| formula | case | theory | nearest-neighbor In-Te distance (charge state -2) [Å] | In dopant offset from the lattice site at q = -2 [Å] |
|---|---|---|---|---|
| α-Bi₂Te₃ | indium on the bismuth site | hybrid DFT (HSE06) | 3.13 | 0.02 |